Simulation summary

According to r2SCAN+rVV10, a C atom (in C8H24N4Ta; bonded to 3 H and N; one of 8 alike) of reacted Ta(NMe2)5 (split into C8H24N4Ta (on O) and C2H6N (on Si)) on dried amorphous SiO2, with strained, exposed Si and 1.4 free OH per nm² (coverage 0.69 per nm²) (remark: one small patch, and a learned potential made the glass; the surface is metastable, as it has a lower form; other products may be lower) has a shortest bond length C-H of 1.09 Å, a longest bond length C-H of 1.10 Å, a bond length C-N of 1.46 Å and a height above the adsorbate-free surface's top heavy atom of 1.4 Å.